Task: estimate the HSE06 result for an oxygen vacancy (V$_\text{O}$) in grossular (Al$_2$Ca$_3$Si$_3$O$_{12}$) (remark: further charges may be stable).
Answer: transition level ε(0/2+) measured from the VBM 3.52 eV, transition level ε(0/2+) measured down from the CBM 3.55 eV, transition level ε(-/0) measured from the VBM 6.87 eV and transition level ε(-/0) measured down from the CBM 0.20 eV

Task: estimate the HSE06 result for a (010) slab of IrCuF$_6$ (P-1) (terminated by F over 2 F, from the bulk band edges).
Answer: IP 8.9 eV